Formula & Symmetry & Case & Theory & Remark & Result \\
\hline
interstitial oxygen in amorphous indium gallium zinc oxide (In:Ga:Zn = 10:1:1) & - & at a site where it rests at charge 0 as a peroxide ion, with O bonded to Ga at 1.86 Å, In at 2.40 Å, and O bonded to Zn at 2.19 Å, In at 2.20 Å, In at 2.22 Å, Fermi level at the conduction band minimum, against ½O2 & HISS & a learned potential made the glass; not checked against measurements, and a related check on crystals missed; one site in one model; a lower form exists & E$_{f}$ (q = -2) -1.86 eV \\
interstitial O near the interface of ZrO$_{2}$/SiO$_{2}$ on Si(001) & - & 2.3 Å into the amorphous SiO2 from interface 3, the second interface of SiO2 with ZrO2, bonded to 1 O + 1 Si at charge 0, Fermi level at the VBM of Si, against O2 molecules & DFT-HSE06 & one site in one model; not checked against measurements & E$_{f}$ (q = 0) 0.56 eV \\
SiH$_{2}$Cl adsorbed on the Si-precovered (13.7 nm⁻²), Co/Si-terminated (100) surface of CoSi & - & 1.17 nm² surface supercell & r²SCAN+rVV10//rev-vdW-DF2 & the same calculation in rev-vdW-DF2 missed its lab check on clean surfaces; the slab's lower magnetic state isn't used & ΔE$_{form}$ with SiH$_{4}$, HCl and H$_{2}$ gases as the energy reference -1.63 eV; change in adsorption energy relative to the clean surface (positive = weaker binding) 0.91 eV \\
Rh(CH2CHCHCH2)Cp adsorbed on Rh(211) precovered with 1.7 (Cp) per nm² & - & 1.78 nm² surface supercell & RPBE//rev-vdW-DF2 & the same calculation in rev-vdW-DF2 missed its lab check on clean surfaces; the search may have missed a lower arrangement of the layer & formation energy (against Rh(CH2CHCHCH2)Cp(g)) 0.51 eV; change in adsorption energy relative to the clean surface (positive = weaker binding) 1.76 eV \\
hafnium carbide & Fm-3m & neutral Hf-site vacancy & RPBE on r²SCAN geometries & not checked against measurements; the vacancy reconstructs & E$_{f}$ (bulk Hf reference) 8.19 eV \\
interstitial H near the Si(001)/Si$_{3}$N$_{4}$ interface & - & depth 0.4 Å in amorphous Si$_{3}$N$_{4}$ measured from interface 1, 1 N bonds in the +1 charge state, 1 Si bonds in the -1 charge state, E$_{F}$ at VBM(Si), chemical potential from isolated H$_{2}$ & DFT-r2SCAN & one site in one model; its depth differs with its charge; not checked against measurements & E$_{f}$ (q = +1) -0.06 eV \\
fluorine interstitial defect in a-In-Zn-O, In/Zn = 1/1 & - & site where it relaxes to a fluoride ion in the -1 charge state, F coordinated to Zn (2.06 Å) and In (2.12 Å), Fermi level at the CBM, relative to ½F$_{2}$ & DD-PBE0 & a learned potential made the glass; not checked against measurements; one site in one model; includes a lasting rearrangement of the glass & E$_{f}$ (q = -1) -3.66 eV \\
vacancy on the Si site near the Al$_{2}$O$_{3}$-on-4H-SiC(0001) interface & - & 1.4 Å into the 4H-SiC from interface 2, the C face, (000-1), of 4H-SiC against Al2O3, at a site bonded to 4 C, Fermi level at the VBM of 4H-SiC, against Si & DFT-HSE06 & one site in one model; the defect moves or rebonds away from this site; not checked against measurements & E$_{f}$ (q = +1) 1.19 eV; E$_{f}$ (q = 0) 3.80 eV \\
hydrogen interstitial close to the amorphous HfO$_{2}$/amorphous InGaZn$_{4}$O$_{7}$ interface & - & host a-HfO$_{2}$, depth from interface 2: 5.8 Å, bonded neighbors: 1 O at q = +1, 2 Hf at q = -1, Fermi level: VBM of a-InGaZn$_{4}$O$_{7}$, reservoir: H$_{2}$ molecules & HISS & one site in one model; its depth differs with its charge; not checked against measurements & E$_{f}$ (q = -1) 5.14 eV \\
Al(CH$_{3}$)F at Al-terminated ZrAl$_{3}$(110) (D0₂₃ phase) & - & - & rev-vdW-DF2 & this method missed its lab check & energy of formation from Al(s), CH$_{4}$(g), HF(g) and H$_{2}$(g) -1.92 eV \\
O vacancy near the interface of orthorhombic HfO$_{2}$(100) on amorphous SiO$_{2}$ & - & 5.7 Å into the amorphous SiO2 from interface 1, at a site bonded to 2 Si, Fermi level at the VBM of orthorhombic HfO2, against O2 molecules & DFT-HSE06 & one site in one model; not checked against measurements & E$_{f}$ (q = 0) 5.39 eV \\
Si vacancy near the interface of SiO$_{2}$ on the polar faces of 4H-SiC (model 4) & - & 1.3 Å into the 4H-SiC from interface 2, the C face, (000-1), of 4H-SiC against SiO2, at a site bonded to 4 C, Fermi level at the VBM of 4H-SiC, against Si & HISS & one site in one model; the defect moves or rebonds away from this site; includes a wider rearrangement of the stack; its rebonding leaves an atom further out short of a bond; not checked against measurements & E$_{f}$ (q = 0) 4.45 eV \\
Si on Hf's site near the interface of HfO2 on Si(001) & - & 2.4 Å into the amorphous HfO2 from interface 2, the lower (001) face of Si against HfO2, at a site bonded to 7 O, Fermi level at the VBM of Si, against Si and hcp Hf & DFT-HSE06 & one site in one model; a hybrid's energy for a metal is a doubtful reference; not checked against measurements & E$_{f}$ (q = 0) 3.19 eV \\
SiH3SiH2SiH2 adsorbed on Si-terminated PtSi(011) (axes b < a < c) precovered with 5.1 F per nm² & - & 1.58 nm² cell & rev-vdW-DF2 & this method missed its lab check on clean surfaces & energy of formation from SiH$_{4}$(g) and H$_{2}$(g) -0.40 eV; change in adsorption energy relative to the clean surface (positive = weaker binding) 0.66 eV \\
Ga_Si in the vicinity of the SiO$_{2}$/Si$_{3}$N$_{4}$ heterointerface & - & 1.1 Å into the amorphous SiO2 from interface 2, at a site bonded to 1 N + 3 O, Fermi level at the VBM of amorphous Si3N4, against α-Ga and Si & DFT-r2SCAN & one site in one model; not checked against measurements & E$_{f}$ (q = -1) 3.83 eV \\
H interstitial near the a-Al$_{2}$O$_{3}$/β-Ga$_{2}$O$_{3}$(-201) interface & - & 5.0 Å into the β-Ga2O3 from interface 2, bonded to 1 O at charge +1, bonded to 2 Ga at charge -1, Fermi level at the VBM of β-Ga2O3, against H2 molecules & HISS & one site in one model; not checked against measurements & E$_{f}$ (q = +1) -3.76 eV; E$_{f}$ (q = -1) 6.19 eV \\
AlH(CH$_{3}$) adsorbed on the Al/Cu-terminated (101) surface of θ-CuAl$_{2}$ & - & - & rev-vdW-DF2 & this method missed its lab check & ΔE$_{f}$ vs. Al(s) and CH$_{4}$(g) 0.10 eV \\
Ti(cyclo[CCHCHCHCH]) adsorbed on Al-terminated γ-TiAl(110) precovered with 15.3 Al per nm² & - & 1.37 nm² surface supercell & optB88-vdW//rev-vdW-DF2 & the same calculation in rev-vdW-DF2 missed its lab check on clean surfaces; the surface itself rearranges; the layer rearranges into a higher form than its reference, and a lower one may exist & energy of formation from Ti(s), CH$_{4}$(g) and H$_{2}$(g) 3.66 eV; change in adsorption energy relative to the clean surface (positive = weaker binding) -0.92 eV \\
an As vacancy near the interface of pseudomorphic In0.5Ga0.5P on GaAs(001) & - & 4.9 Å into the GaAs from interface 1, at a site bonded to 4 Ga, Fermi level at the VBM of GaAs, against grey As & DFT-r2SCAN & one site in one model; the defect moves or rebonds away from this site; not converged with the cell's size; not checked against measurements & E$_{f}$ (q = -2) 4.91 eV; E$_{f}$ (q = -3) 5.42 eV \\
N_O near the Al$_{2}$O$_{3}$/GaN(0001) interface & - & 0.8 Å into the amorphous Al2O3 from interface 1, the Ga face, (0001), of GaN against Al2O3, at a site bonded to 2 Al + 1 Ga, Fermi level at the VBM of GaN, against N2 molecules and O2 molecules & HISS & one site in one model; not checked against measurements & E$_{f}$ (q = +1) 3.98 eV; E$_{f}$ (q = 0) 5.10 eV; E$_{f}$ (q = -1) 6.94 eV \\
ScI on a ScSi(010) surface terminated by both Sc and Si atoms (indexed with c < a < b) & - & - & optB88-vdW//rev-vdW-DF2 & the same calculation in rev-vdW-DF2 missed its lab check & energy of formation from Sc(s), HI(g) and H$_{2}$(g) -1.84 eV \\
water molecule added to amorphous indium–gallium oxide (In:Ga = 1:5), either intact or as two hydroxyl groups & - & at a site beside a void where it rests at charge 0 as two hydroxyls, with O bonded to Ga at 1.97 Å, Ga at 2.12 Å, and O bonded to Ga at 1.93 Å, In at 2.17 Å, Fermi level at the conduction band minimum, against water vapour & HSE06 (relaxed in HSE06) & a learned potential made the glass; not checked against measurements, and a related check on crystals missed; without dispersion; one site in one model & E$_{f}$ (q = 0) -0.81 eV \\
N$_{2}$ interstitial in amorphous In-Ga oxide with a cation ratio of In:Ga = 1:1 & - & at a void-edge site hosting molecular N$_{2}$ at q = 0, neither N coordinated to a metal, E$_{F}$ = E$_{C}$, N$_{2}$ gas reference & HISS & a learned potential made the glass; not checked against measurements; without dispersion; one site in one model; includes a lasting rearrangement of the glass & E$_{f}$ (q = 0) 1.10 eV \\
near-interface O vacancy in SiO$_{2}$/Si(111) & - & d = 2.2 Å into a-SiO$_{2}$ from interface 2, 2 Si nearest neighbors, E$_{F}$ − E$_{V}$(Si) = 0, O$_{2}$-molecule chemical potential & DFT-HSE06 & one site in one model; its rebonding leaves an atom further out short of a bond; not checked against measurements & E$_{f}$ (q = +2) 5.85 eV \\
V_O defect in amorphous In-Ti oxide, In/Ti = 5/1 & - & mean over sites, E$_{F}$ = E$_{CBM}$, vs. ½O$_{2}$ & HSE06 (relaxed in HSE06) & a learned potential made the glass; not checked against measurements; single trapped electrons weren't searched, and may be lower in hybrids & E$_{f}$ (q = +2) 2.76 eV \\
CH$_{3}$NHC/CoSi$_{2}$(110) with mixed Co/Si termination & - & - & r²SCAN+rVV10//rev-vdW-DF2 & the same calculation in rev-vdW-DF2 missed its lab check & ΔE$_{form}$ with CH$_{4}$, NH$_{3}$ and H$_{2}$ gases as the energy reference 2.39 eV \\
hydrogen interstitial close to the amorphous La$_{2}$O$_{3}$/amorphous SiO$_{2}$ interface & - & 1.6 Å inside amorphous La$_{2}$O$_{3}$ from interface 2, 1×La + 1×O bonding in charge state +1, 4×La in charge state -1, Fermi level at VBM(a-La$_{2}$O$_{3}$), μ referenced to gas-phase H$_{2}$ & DFT-r2SCAN & one site in one model; not checked against measurements & E$_{f}$ (q = +1) -2.60 eV \\
Hf(NH$_{3}$)Cl/HfN(100) with mixed Hf/N termination & - & - & RPBE//rev-vdW-DF2 & the same calculation in rev-vdW-DF2 missed its lab check & energy of formation from Hf(s), HCl(g), NH$_{3}$(g) and H$_{2}$(g) -1.16 eV \\
chlorine interstitial defect in a-In-Ga-O, In/Ga = 3/1 & - & at a site where it rests at charge -1 as a chloride ion, with Cl bonded to In at 2.63 Å, In at 2.63 Å, In at 2.75 Å, In at 2.85 Å, Fermi level at the conduction band minimum, against ½Cl2 & HSE06 (relaxed in HSE06) & a learned potential made the glass; not checked against measurements; one site in one model; includes a lasting rearrangement of the glass & E$_{f}$ (q = -1) 0.04 eV \\
carbon interstitial close to the amorphous Al$_{2}$O$_{3}$/amorphous InGaZnO$_{4}$ interface & - & 0.8 Å into the amorphous InGaZnO4 from interface 1, bonded to 1 Ga + 1 O at charge +2, Fermi level at the VBM of amorphous InGaZnO4, against graphite & DFT-r2SCAN & one site in one model; not converged with the cell's size; not checked against measurements & E$_{f}$ (q = +2) -1.15 eV \\
zirconium carbide & Fm-3m & neutral Zr-site vacancy & PBEsol on r²SCAN geometries & not checked against measurements; a lower resting form isn't counted; the vacancy reconstructs & E$_{f}$ (bulk Zr reference) 8.32 eV \\
O at an interstitial site in low-density amorphous InGaZnO$_{4}$, ρ = 5.53 g cm⁻³ & - & at a site where it rests at charge 0 as a peroxide ion, with O bonded to Zn at 1.89 Å, In at 2.10 Å, and O bonded to Ga at 1.88 Å, Zn at 2.13 Å, Fermi level at the conduction band minimum, against ½O2 & HSE06 (relaxed in HSE06) & a learned potential made the glass; not checked against measurements, and a related check on crystals missed; one site in one model & E$_{f}$ (q = -1) 0.07 eV; E$_{f}$ (q = -2) -1.12 eV \\